Q: What does r2SCAN on HSE06 geometries give for the O_i–O_i center in cubic indium oxide (charge +1, spin 1/2, about C1 symmetry, nucleus: In with 6 O at 2.11 to 2.24 Å, 4.63 Å from the atom with the most spin) (remark: the isotropic part lacks core polarization)?
A: The isotropic ¹¹⁵In hyperfine coupling a is -9.07 MHz and the axial ¹¹⁵In hyperfine coupling b (A∥ = a + 2b) is 0.36 MHz.

Q: What does HSE06 give for Hf on In's site next to a vacancy of In in InGaZnO4 (space group P2/m) (Ga and Zn ordered in rows, charge -1, spin 1/2, on the In site with 6 O at a mean 2.19 Å and the In site with 6 O at a mean 2.19 Å, about C1 symmetry, nucleus: In with 6 O at 2.13 to 2.21 Å, 5.06 Å from the atom with the most spin) (remark: the isotropic part lacks core polarization)?
A: The isotropic ¹¹⁵In hyperfine coupling a is -6.04 MHz and the axial ¹¹⁵In hyperfine coupling b (A∥ = a + 2b) is 0.27 MHz.